DFT results

Formula	System	Method	Remark	log10 of the equilibrium fractional coverage by the intact molecule at 250 °C, ignoring reactions
a-SiO2 (4.1 OH/nm²)	bis(cyclopentadienyl)dimethylhafnium adsorbed on a full inhibitor layer of (dimethylamino)trimethylsilane (bound by SiMe3(NMe2) + H* → SiC3H9* + C2H7N; 2.8 per nm²), 1.45 nm² supercell, gas pressure 10 Pa	transition-state theory on optB88-vdW//r2SCAN+rVV10	not checked against measurements; one patch of a glass that a learned potential made; the slab has a lower form; with estimated vibrations	-7.1